Calculated properties

With LAK on r2SCAN geometries, we obtain for SiGe (F-43m) at 6.25% Mn occupancy of the Ge site (1.5×10²¹ Mn atoms per cm³) (ordered alloy, periodic array of neutral dopants, at the undoped r2SCAN lattice, no spin-orbit coupling) (remark: not checked against measurements; its carriers are neither clearly free nor bound; the valence band edge is ill-defined) a computed centre of gravity of the majority-spin impurity band in the band gap above the top of the valence band of 0.35 eV, a computed energy of the in-gap impurity band bottom in the majority-spin channel with respect to the valence band edge of 0.04 eV, a computed height of the majority-spin in-gap dopant band top above the VB edge of 0.86 eV, an occupancy of the majority-spin in-gap impurity band of 11 %, a fraction of the majority-spin in-gap impurity band localized on Mn of 27 % and a weight on the first coordination shell of Mn of the majority-spin impurity band (IB) within the bandgap of 26 %.

With ωB97M-V/SMD//B3LYP-D4, we obtain for Si(OH)3-OSi(OH)2F (SiO2 cluster model) + HF + H3O⁺ at TS1 of aqueous Si-O bond cleavage (3 further explicit waters, etchant at 1 mol/L, its parts already together, associative path; at this point: Si-F forms and 2 H transfers) a Si-O WBO (bond to leaving group) of 0.67, a charge of the central Si in Knizia's intrinsic atomic orbital scheme of 1.94 e, a net atomic charge of the leaving O from IAO population analysis of -1.02 e and a Si-F Wiberg bond order (forming bond) of 0.22.

With a mean-field microkinetic model on r2SCAN+rVV10//rev-vdW-DF2 (worse than guessing on published processes), we obtain for thermal ALD MoSi2 from Mo(CO)6 + Si3H8 (in that order) on Mo/Si-terminated tetragonal MoSi2(110) (doses: 10 Pa for 2 s then 100 Pa for 10 s, with 5 s purges) (remark: this model missed its lab check; growth from the precursor alone may be false; the model has no sink for the precursor's carbon, so any that stays limits growth; self-limited growth, with solid SiC favoured; the precursor alone deposits more if its residues can form a compound; not yet steady; growth that counts as self-limited may still rise with the dose) a net Mo loading per cycle at T = 400 °C of 28 atoms/nm² and a net Si loading per cycle at T = 400 °C of 56 atoms/nm².

With r2SCAN, we obtain for the complex formed by silicon-site phosphorus and an oxygen interstitial defect in beta-Si3N4 in P6_3/m (net spin 0 μB at charge +1 and 1 μB at charge 0, in a metastable form at charge 0) (remark: the pair isn't bound at some charges) a mass-weighted lattice relaxation ΔQ between the +1 and 0 charge states of 2.06 amu^½ Å and a largest atom displacement on changing charge state, +1/0 of 0.24 angstrom.

Calculations on a single iron adatom at a close-packed step of Rh(100) with RPBE (remark: the same calculation in r2SCAN+rVV10 missed its lab check on metal adatoms) yield an E_ads(step foot) relative to the gas-phase atom (negative = exothermic) of -4.465 eV.

With r2SCAN, we obtain for an O atom (bonded to 1 In, 1 Ga and 2 Zn; 3.24 Å from the defect) at interstitial H (charge -1; as H on metal; nearest metals In at 1.8 Å, Zn at 1.9 Å, Ga at 2.7 Å, Zn at 2.8 Å and In at 3.6 Å) in amorphous In-Ga-Zn oxide (In:Ga:Zn = 2:1:2) (remark: such values missed their lab check; a learned potential made the glass; usually not the lowest form at this charge; includes a lasting rearrangement of the glass) a ¹⁷O quadrupole coupling constant (C_Q) of -3.92 MHz and an EFG tensor asymmetry of 0.44.

With r2SCAN+rVV10, we obtain for the band of the up-and-down vibration of H bonded to three Ru (one mode per cell) at the reacting site after the step MeOH → OMe* + H* (MeOH dissociates at a bond to H) on Ru(0001) with hcp-site O at one-quarter-monolayer coverage in a (2×2) arrangement (1.0 nm² cell) (remark: not checked against measurements; the product may have lower forms) an IR band intensity per simulation cell (electric field along the surface normal) of 1.4 km/mol.

With PBEsol at r2SCAN's lattice, we obtain for F on N's site next to Li on Ga's site in wurtzite GaN in P63mc (charge 0, Cs symmetry) a Li–N separation averaged over 3 neighbours of the defect's lithium atom (72-site supercell, single-k-point sampling) of 1.973 angstrom and a F–Ga separation averaged over 3 neighbours of the defect's fluorine atom (72-site supercell, single-k-point sampling) of 2.141 angstrom.

Calculations on beryllium-site tungsten in alpha-BeO with HSE06 yield a ZPL energy for electron capture by the +2 charge state of 5.09 eV, a relaxation energy for electron capture in charge state +2 of 1.11 eV, an average vibrational quantum for electron capture by a centre of charge +2 of 107 meV, a lower bound to the Huang-Rhys S factor for electron capture at a centre in charge state +2 of 10.4, a classical barrier for nonradiative electron capture in the +2 charge state of 3.56 eV and an Eem (radiative e⁻ capture, initial charge +2) of 3.98 eV.

Calculations on an O atom (bonded to 2 Si at 1.62 Å with an angle of 148°; 2.4 Å from the defect's centre; 5.5 Å into the amorphous SiO2 from the other interface) at an O vacancy (charge 0; 4.5 Å into the amorphous SiO2 from the interface) in a stack of SiO2-capped Si0.5Ge0.5(001) pseudomorphically strained to silicon with PBEsol ΔSCF on HSE06 geometries (remark: atoms' shifts narrowly missed their lab check; one small model of the interface; the alloy is an ordered stand-in) yield a change in the same atom's O 1s binding energy on introducing the defect of -0.11 eV, an initial-state contribution to the O 1s core-level shift relative to the same atom without the defect of 0.14 eV and a final-state contribution to the O 1s core-level shift relative to the same atom without the defect of -0.25 eV.

With r2SCAN, we obtain for an extra Be atom in organosilicate glass (SiCOH) with CH2 as a quarter of its bridges (charge +1, mean over cells' lowest sites) (remark: the glass is a bond-switching model) a Be Bader charge of 1.52 e and a total magnetisation of 1 Bohr magnetons.

With HSE06, we obtain for an As vacancy with added 2 F near the interface of Al2O3 on As-terminated In0.5Ga0.5As(001) (1.1 Å into the In0.5Ga0.5As from interface 1, the upper As-terminated (001) face of In0.5Ga0.5As against Al2O3) (remark: one site in one model; one charge is only metastable; this method missed its lab check) a Fermi level position above the In0.5Ga0.5As VBM where the stable charge state changes between +1 and 0 of 1.02 eV, a Fermi level position above the In0.5Ga0.5As VBM where the stable charge state changes between +1 and -1 of 0.83 eV and a Fermi level position above the In0.5Ga0.5As VBM where the stable charge state changes between 0 and -1 of 0.63 eV.

With PBEsol on HSE06 geometries, we obtain for the complex formed by magnesium-site aluminum and magnesium-site titanium in rock-salt MgO (charge 0, spin 3/2, about C2v symmetry, nucleus: Ti with 6 O at 2.23 to 2.24 Å, part of the defect and with the most spin) (remark: transition-metal guests' couplings missed their lab check; not a gapped ground state in this method; much of the isotropic part may be the PAW potential's error; the orbital term is left out, and may be large) an isotropic HFCC of titanium-47 of 15.7 MHz.

Calculations on polar o-phase (Pca21) ZrO2 containing uncompensated O vacancies at a site concentration of 1.56% ((001) film at 0% biaxial strain, Zr32O63 cell, lowest unconstrained path found for polarization reversal in 32 formula units) with HSE06 on r2SCAN+rVV10 geometries (remark: not checked against measurements; a path that begins at a vacancy wasn't tried) yield a polarization switching barrier of 38.1 meV per formula unit.

With rev-vdW-DF2, we obtain for Mo(PhEt)2 adsorbed on Mo(110) precovered with 9.1 CO per nm² (1.75 nm² cell, PhEt: ethylbenzene) (remark: this method missed its lab check on clean surfaces; includes a transfer of charge that depends on the cell, and is probably overstated; it binds differently on the clean surface) a ΔE_ads relative to the clean surface (positive = weaker adsorption) of 0.16 eV.

Calculations on interstitial Zn in amorphous Ta50C25N25 (relaxed from the largest voids, mean over sites) with RPBE on r2SCAN geometries (remark: the same calculation in r2SCAN missed its lab check; a learned potential made the glass; single hops understate the barrier to diffusion) yield a migration barrier of the lowest-energy single hop, relative to its starting site of 1.41 eV and a solution energy at the transition state of the lowest-barrier hop (bulk Zn reference) of 2.48 eV.

Calculations on Co on B's site in BN in F-43m (neutral, 2 unpaired electrons) with r2SCAN + T-matrix and Boltzmann transport (remark: this method missed its lab check; leaves out scattering by the defect's spin or reorientation; rough, as its electronic state depends on the k-points; the force constants are rough) yield a defect density required to reduce the lattice thermal conductivity by 10% at room temperature of 2.6e+18 cm^-3 and a defect density required to reduce the lattice thermal conductivity by 50% at room temperature of 4.3e+19 cm^-3.

With rev-vdW-DF2 on r2SCAN+rVV10 geometries, we obtain for one Sr atom on free-standing monolayer GaS with one S vacancy in the upper face (remark: not checked against measurements) a through-layer migration barrier for an atom landing on the upper face, relative to its landing site of 1.81 eV and an out-of-plane diffusion barrier across the sheet from the bottom side, from the landing site of 1.78 eV.

Calculations on 2H-phase WS2 (P63/mmc) with 6.25% substitution of Sb for S (dopant density 2.3×10²¹ cm⁻³) (bulk layered crystal, periodic array of neutral dopants, at the undoped r2SCAN+rVV10 lattice, no spin-orbit coupling) with HSE06 on r2SCAN+rVV10 geometries (remark: not checked against measurements; its carriers are neither clearly free nor bound) yield a doping-induced shift of the lowest level of the split conduction band edge (minority spin) of -0.030 eV, a spectral weight (SW) of the lowest-energy minority-spin level arising from CBM splitting of 55 %, an energy of the second-lowest minority-spin CBM-derived level relative to the undoped CBM of 0.027 eV, a CBM spectral weight in the second lowest of its split levels (minority spin) of 20 %, a doping-induced shift of the third-lowest level into which the conduction band edge splits, minority spin of 0.124 eV and a share of spectral weight in the third-lowest sublevel of the split CBM, minority spin of 18 %.

Calculations on (V_N + S) near the interface of polar-oriented GaN with overlying SiO2 (1.3 Å into the GaN from interface 1, the Ga face, (0001), of GaN against SiO2) with HSE06 (remark: one site in one model; the defect moves or rebonds away from this site) yield a spin-only total magnetic moment of the supercell, charge state +1 of 0.00 Bohr magnetons, a shortest bond length of the S atom, to Ga, charge state +1 of 2.283 angstrom and a partial charge of the sulfur atom from intrinsic atomic orbitals, charge state +1 of -0.15 e.

Calculations on the complex formed by aluminum-site magnesium and aluminum-site scandium in wurtzite AlN (charge -1, atom: Mg with 4 N at 2.01 to 2.04 Å, part of the defect) with HSE06 ΔSCF on r2SCAN geometries (remark: such values missed their lab check, which had only other elements; the frozen core may make Mg's shifts 10 to 20% too large) yield a Mg 2p core-level binding energy shift relative to substitutional Mg on the Al site in charge state -1 of 0.02 eV.

Calculations on hexagonal CdSe (cadmium selenide) in P6_3mc (wurtzite structure, in shear on (0001) along [1-100], other stresses relaxed) with r2SCAN yield a minimum eigenvalue of the acoustic tensor at 24.5% shear strain of 2.2 GPa.

Calculations on N on O's site with added H near the interface of amorphous Al2O3 on amorphous InGa3Zn2O8 (6.3 Å into the amorphous InGa3Zn2O8 from interface 1) with r2SCAN (remark: one site in one model; one charge is only metastable; the passivant doesn't stay bonded at the defect; includes a wider rearrangement of the stack; an unsure charge correction; the same calculation in HSE06 missed its lab check) yield a thermodynamic transition level ε(+4/+3) relative to the valence band maximum of amorphous InGa3Zn2O8 of 3.41 eV.

Calculations on a ferroelectric o-phase (Pca21) Hf0.5Zr0.5O2 (001) layer between two grounded Ti-terminated TiN (111) contacts (8 cation planes thick, ordered alloy, rock-salt TiN strained to fit the film, single domain, polarization counted from cubic fluorite, with Al in place of all the outermost cations and 1/2 O removed for each outermost cation at its top interface, at the bottom electrode) with LDA on r2SCAN+rVV10 geometries (remark: the same calculation in r2SCAN+rVV10 missed its lab check; an interface reacted; includes any change in the interface's bonding) yield a change in the interfacial barrier EC − EF on ferroelectric switching (P away from minus toward the electrode) of 0.44 eV.